First-principles data

Calculations on O_i near the a-HfO₂/a-Al₂O₃ interface (4.9 Å deep in the a-Al₂O₃ layer measured from interface 1, with bonds to 2 Al and 1 O when charged 0, and to 3 Al when charged -2) with HISS (remark: one site in one model; shallow levels aren't counted; the defect moves or rebonds away from this site; its depth differs with its charge) yield an equilibrium charge state for E_F = E_VBM of a-HfO₂ of 0.00 e and a most stable charge state when E_F lies at the CBM of a-HfO₂ of -2 e.
Calculations on a V_O + NH complex near the a-HfO₂/a-SiO₂ interface (1.2 Å deep in a-HfO₂, measured from interface 1) with TASK (remark: one site in one model; shallow levels aren't counted; the passivant doesn't stay bonded at the defect; includes a wider rearrangement of the stack; a more oxidized form may be more stable; its depth differs with its charge) yield an equilibrium charge state for E_F = E_VBM of a-HfO₂ of 6 e and a most stable charge state when E_F lies at the CBM of a-HfO₂ of 0.00 e.